First-principles data

Compound, Space group, System, Theory, Remark, net magnetization [μB per atom]
PdCo₄Fe₃, #6, -, r²SCAN, -, 1.99
MnK₂Cl₄Br₂, #139, uniaxially strained by +2.4% along [001], r²SCAN, -, 0.33
V₂NbTaO₆, #146, -, GGA-PBEsol, -, 0.37
Fe8Al, I4/mmm, -, GGA-PBEsol, -, 1.79
MoCs₂I₃Br₃, #164, -, GGA-PBEsol, -, 0.22
RaVF6, R-3m, -, r²SCAN, -, 0.12
Fe2Pd7, P-62m, -, r²SCAN, -, 0.98
Ni₂Pd₉Se, #123, lattice parameters set to Pd₉Ni₂Te values, HSE, doubtful, 0.47
Cr₂MnGeS₆, #146, R3 atomic arrangement with 25% mixed pairs, r²SCAN, -, 1.05
RuLi₄O₄, #87, -, BEEF-vdW, -, 0.32
Ca2NiN2, I4/mmm, +1.2% shear strain between [001] and [110], GGA-PBEsol, doubtful: it relaxed to a cell whose proportions differ from the given one's by over 8%, 0.00
Ni₂FeRhO₆, #146, R3 atomic arrangement with 50% mixed pairs, vdW-DF2, -, 0.31